DFT results

crystal; case; theory; remark; ΔE_elec of the reactant complex vs. separated reactants [kJ mol⁻¹]; electronic energy change from the separated reactants to the first transition state (forming the Si-O bond) [kJ mol⁻¹]; electronic energy change from the separated reactants to the first intermediate (adduct) [kJ mol⁻¹]; electronic energy of TS2 (Si–Si bond cleavage) relative to separated reactants [kJ mol⁻¹]; electronic energy of the post-cleavage intermediate Int2 (new ligand on the central atom) relative to the separated-reactant asymptote [kJ mol⁻¹]; ΔE(TS3, H transfer) relative to isolated reactants [kJ mol⁻¹]
the aqueous cleavage of the Si-Si bond of Si(GeH3)2(OH)-SiH3 (a cluster model of SiGe) by OH⁻; 3 further explicit waters, etchant at 1 mol/L, associative path; ωB97M-V/SMD//B3LYP-D4; this method missed its lab check; -82.5; -33.6; -70.7; -48.4; -65.2; -52.3